Q: What does r2SCAN+rVV10 give for an antiperovskite Sr3GeO(010) slab [Pnma, #62] (remark: may be polar)?
A: The surface energy is 1.00 J/m².

Q: What does r2SCAN give for the (01-12) surface of Si2BP [R3m]?
A: The surface energy is 1.04 J/m².

Q: What does r2SCAN give for an orthorhombic Mn2ZnN(111) slab [Cmcm, #63]?
A: The surface energy is 1.18 J/m².

Task: estimate the r2SCAN result for an orthorhombic silicon nitride imide(010) slab [Cmc21, #36].
Answer: surface energy 1.97 J/m²

Q: What does r2SCAN give for the (001) surface of barite (barium sulphate)?
A: The surface energy is 0.41 J/m².

Task: estimate the r2SCAN+rVV10 result for a monoclinic La2NiGa(10-1) slab [P21/m, #11] (nonmagnetic calculation).
Answer: surface energy 0.94 J/m²

Q: What does r2SCAN give for an orthorhombic CaAs2(210) slab [Pna21, #33]?
A: The surface energy is 0.32 J/m².

Task: estimate the r2SCAN+rVV10 result for the (001) surface of CsLiSO3·2H2O [Cm] (remark: may be polar).
Answer: surface energy 0.52 J/m²